- Zr5Sb3P (P63/mcm): DFT-PBEsol net moment 0.0 μB/atom
- LiVF3 (Fddd, orthorhombic): r2SCAN+rVV10 energy of formation -3.1 eV/atom
- Ba2NiC2Te (P2/c, monoclinic): r2SCAN+rVV10 density 4.81 g/cm³, energy above competing phases 54 meV/atom, cohesive energy 5.31 eV/atom
- ScCrO4 (I4_1/amd, tetragonal), bands: r2scan: DFT-r2SCAN width W of the frontier d bands 1.19 eV, strongest hopping in the frontier d bands 0.087 eV, dimensions in which the strong hoppings join the ions 3, spread of the frontier d orbitals' levels 0.07 eV
- monoclinic promethium oxide, gap: HSE06, wavelength: 589, thickness: 500: DFT-PBE (remark: 4f levels left out) calculated Kane energy of the transition across the least direct gap 0.02 eV
- Rb2O3(ClO4) (Amm2, orthorhombic): DFT-r2SCAN (remark: the magnetic order is undecided) net moment 0.1 μB/atom
- Rb2NiP2 (Ibam, orthorhombic): DFT-r2SCAN volume 29 Å³/atom
- NiMnF4 (I41md): DFT-r2SCAN largest atomic moment 4.17 μB, magnetisation 0.00 T, lead of parallel spins over the best other order -44 meV per magnetic atom
- LuHf2TaO8 (I-42m, tetragonal): DFT-r2SCAN calculated band gap 4.8 eV
- NaTcO(AsO4) (C2/c, monoclinic): DFT-r2SCAN calculated band gap 1.3 eV
- Li2MnH4 (I4/mmm): DFT-r2SCAN largest atomic moment 3.49 μB, magnetisation 0.00 T, lead of parallel spins over the best other order -198.9 meV per magnetic atom
- Ni2Si3P (Pn-3m, cubic): DFT-PBE energy of formation -0.3 eV/atom